First-principles data

DFT (r2SCAN) run on MgIrZn2 [No. 139], rhodium-for-iridium substitution, 1 out of 9 finished: N(E) within ~0.4 eV of E_F = 0.332 states/eV per atom
optPBE-vdW run on MgVGaO4 [No. 74], nickel-for-vanadium substitution, 1 out of 4 finished: N(E) within ~0.4 eV of E_F = 0.308 states/eV per atom, degree of spin polarisation around E_F = 92.70 %, total magnetic moment per cell = 7 μB, largest local magnetic moment (spin contribution) = 1.643 μB
DFT (r2SCAN) run on Ti2TaGe6 [No. 21] finished: θ_D from elastic constants = 476.8 K
r2SCAN+SOC run on VPd6Cu5 [No. 12], silver-for-copper substitution (site 3 of 3), 1 out of 15 finished: N(E) within ~0.4 eV of E_F = 0.574 states/eV per atom
BEEF-vdW run on Zr4MnRh3 [No. 123], tantalum-for-zirconium substitution (8-fold site), 1 out of 16 (remark: doubtful: it includes the strain energy of another functional's geometry) finished: substitution energy E_sub = 1.11 eV
TASK run on Cs2BaI4 [No. 12] finished: harmonic mean of the directional hole effective masses = 1.201 m0
DFT (PBEsol) run on TiBi2 [Fddd], (100) surface, 5.7 Å film finished: E_vac − E_F = 4.32 eV
DFT-LDA run on CrRu3 [No. 194], (0001)-oriented surface, 4.2 Å thick film finished: E_vac − E_F = 5.22 eV
DFT (PBEsol) run on ordered FeSi1.25Ge0.75 [No. 5] finished: ΔE_f = -0.18 eV atom⁻¹
TM run on fluorite-type platinum dialuminide, antimony-for-platinum substitution, 1 out of 16 (remark: doubtful: it includes the strain energy of another functional's geometry) finished: substitution energy E_sub = 2.09 eV
DFT (r2SCAN) run on CoI2O6 [No. 4], sulfur-for-oxygen substitution (site 1 of 6), 1 out of 24 finished: total magnetic moment per cell = 12 μB, largest local magnetic moment (spin contribution) = 2.637 μB
HSEsol run on Hf4C3N, (110) film, thickness ≈ 11 Å, indexed as {100} in the underlying cubic cell, Si substituted for the outermost C finished: N(E) within ~0.2 eV of E_F = 0.200 states/eV per atom
HISS run on ordered Sc0.4In0.6N [No. 160], (11-20)-oriented surface, 5.2 Å thick film (remark: doubtful: it includes the strain energy of another functional's geometry) finished: surface formation energy = 1.72 J/m²
WC run on TiMoC [No. 160] finished: N(E) within ~0.4 eV of E_F = 0.745 states/eV per atom
DFT (r2SCAN) run on Zn3SSeTe [No. 44], (100)-oriented surface, 4.0 Å thick film finished: electron affinity (EA) = 3.09 eV
DFT (r2SCAN) run on Sr3Fe2SnO9 [No. 147], neutral tin-on-iron antisite, 45 atoms per supercell finished: mean outward displacement of first-shell atoms from the defect site = 0.083 Å, largest displacement of a host atom = 0.111 Å
DFT (PBEsol) run on Hf3Co2Zn3 [No. 157], nickel-for-cobalt substitution, 1 out of 6 finished: N(E) within ~0.4 eV of E_F = 0.671 states/eV per atom
hybrid DFT (HSE06) run on NiAg5Cu6Sn4 [No. 6], neutral vacancy on the silver sublattice (site 4 of 5), supercell size: 32 atoms, reference: pure elements (remark: doubtful: it includes the strain energy of another functional's geometry) finished: formation enthalpy = 0.17 eV
DFT-LDA run on SrP3 [No. 12] finished: V/N = 20.7 A^3/atom
DFT (PBEsol) run on K2Sn3Te5 [C2/m], (010) surface, 9.0 Å film finished: surface formation energy = 0.27 J/m²
rev-vdW-DF2 run on RuIr3Si2 [Pmc21], Au substituting for Ir (next to 6 Ir, 2 Ru and 5 Si), 1 in 12 (remark: doubtful: it includes the strain energy of another functional's geometry) finished: substitution energy E_sub = 1.17 eV
WC run on Ir2CoAl4 [No. 166], (0001)-oriented surface, 19.9 Å thick film (remark: doubtful: it includes the strain energy of another functional's geometry) finished: surface formation energy = 1.62 J/m²
DFT (r2SCAN) run on Ba2SnBi2 [No. 36] finished: calculated E_g^dir = 0.492 eV
DFT (r2SCAN) run on BaInP [P4/nmm], neutral In vacancy, 24-atom cell finished: mean outward displacement of first-shell atoms from the defect site = 0.057 Å, largest displacement of a host atom = 0.404 Å
DFT (r2SCAN) run on Si5C [No. 36], oxygen-for-carbon substitution, 1 out of 6 finished: substitution energy E_sub = -3.16 eV
hybrid DFT (HSE06) run on Ag2GaBO4 [No. 82] (remark: doubtful) finished: harmonic mean of the directional hole effective masses = 2.878 m0
DFT (r2SCAN) run on Zr6AuAg [No. 200] finished: unit cell dimension a = 5.527 Å
DFT (r2SCAN) run on TaCuGe [Pnma] finished: unit cell dimension a = 6.352 Å, unit-cell parameter b = 3.712 Å, cell parameter along the c axis = 7.412 Å, density = 12.05 g/cc, mean distance to the closest neighbouring atom = 2.484 Å, shortest interatomic distance d_min = 2.385 Å
DFT (PBEsol) run on Pd2AgSn4 [No. 166], antimony-for-tin substitution (10-fold site), 1 out of 16 finished: substitution energy E_sub = 0.24 eV
hybrid DFT (HSE06) run on LaRhNiSi2 [No. 129], (100)-oriented surface, 8.2 Å thick film finished: N(E) within ~0.2 eV of E_F = 0.421 states/eV per atom
DFT (PBEsol) run on PtAu3 [No. 123], (110)-oriented surface, 8.1 Å thick film finished: E_vac − E_F = 5.38 eV
SevenNet-l3i5 (machine-learned potential) run on Y6AsBi3Sb2 [No. 5] finished: arithmetic mean of the Voigt and Reuss shear moduli = 25.61 GPa, E_VRH = 66.76 GPa, frequency of the highest optical mode at Γ in the computed cell = 155.8 cm^-1, enthalpy of mixing ΔH_mix from the C2/m end members Y6AsSb5 and Y6AsBi5 = 0.714 meV per atom, Poisson's ratio (Voigt–Reuss–Hill average) = 0.303, longitudinal sound velocity v_l (polycrystalline) = 3.652 km s⁻¹